First-principles data

InGaZnO₄ in the amorphous phase, In atom (bonded to 5 O; 2.64 Å from the defect) at an O vacancy (charge 0; the missing O was bonded to 3 In and 1 Zn; nearest metals In at 1.7 Å, Zn at 1.7 Å, In at 2.3 Å, In at 2.6 Å and Ga at 3.6 Å) by LAK on r2SCAN geometries (remark: such values missed their lab check, which had only other elements; a learned potential made the glass) => C_Q(¹¹⁵In) 280 MHz